Compound	System	Theory	Remark	Reactive adsorption energy from the gas (negative if exothermic) [eV]
adsorption structure of HfI4 on dehydrated a-SiO2 bearing 1.4 free OH nm⁻² and strained, surface-exposed silicon atoms	coverage 0.69 per nm², reacted: its Hf on 1 O, 1 of its I on 1 Si, inserted into a surface bond, and in the surface 1 Si-O bond opened	HSE06-D3//r2SCAN+rVV10	the same calculation in r2SCAN+rVV10 missed its lab check; one small patch, and a learned potential made the glass; the surface is metastable, as it has a lower form; other products may be lower	-1.69
HfCl4 on a clean Si(111) slab with a (2×2) adatom–rest-atom structure	coverage 0.65 per nm², reacted: split into HfCl3 (on Si) and Cl (on Si), 1 Hf-Cl bond opened	HSE06-D3//r2SCAN+rVV10	the same calculation in r2SCAN+rVV10 missed its lab check; other products may be lower	-1.93
HBr on hydroxylated m-HfO2(-111) (2.3 terminal OH, 2.3 bridging OH, 2.3 H2O per nm²)	coverage 0.76 per nm², reacted: split into Br (on Hf) and H (on O), 1 Br-H bond opened	ωB97M-V//r2SCAN+rVV10	not checked against measurements; other products may be lower	-1.69
atomic F adsorbed on Ru(0001), with a full layer of H in fcc hollows	coverage 0.99 per nm², reacted: HF (with H from the surface, unbound)	RPBE	not checked against measurements; other products may be lower	-3.37